First-principles data

formula	case	functional	remark	(-/0) charge transition level below the CBM [eV]	(2-/-) charge transition level below the CBM [eV]
an interstitial O2 molecule in amorphous InGaZnO4 of low density (5.53 g/cm³)	at a site beside a void where it rests at charge 0 as a triplet O2 molecule, with O bonded to no metal, and O bonded to no metal	HISS	a learned potential made the glass; not checked against measurements, and a related check on crystals missed; one site in one model; includes a lasting rearrangement of the glass	0.91	0.92